Computed values

compound & space group & case & method & result \\
\hline
PdNi6Co & Fm-3m & double counting: fixed, bands: r2scan, kelvin: 600 & r2SCAN+DMFT at 600 K with a fixed double counting, paramagnetic & paramagnetic DMFT band gap 0.0 eV; largest screened local moment along one axis from paramagnetic DMFT 1.25 μB; largest DMFT instantaneous local moment m_inst along the spin quantisation axis 1.74 μB \\
Ti3SiO6 & Pbcm & - & r2SCAN+U & atomic volume 10.8 A^3/atom \\